Computed values

Calculations on Ir4CuGa3 (I4/mmm) with r²SCAN (remark: metallic, and in good metals electrons carry most of the heat) yield a bulk over shear modulus of 2.46, a longitudinal sound speed of 4.93 km/s, a transverse sound speed of 2.53 km/s, a mean sound speed of 2.83 km/s, a Debye temperature of 354 K and a minimum lattice thermal conductivity of 0.98 W/(m K).
Calculations on Zr2BC (Cmcm) with r²SCAN yield an energy of formation of -0.89 eV per atom.